1. amorphous SiO2 with 4.1 OH/nm², 1,2,4-triazole adsorbed, 1.45 nm² supercell: r2SCAN+rVV10 (remark: one patch of a glass that a learned potential made; the slab has a lower form) closest N···H contact, N of the molecule to H of the surface 1.81 Å, closest H···O contact, H of the molecule to O of the surface 1.92 Å, net QTAIM (Bader) charge of the adsorbed species 0.07 e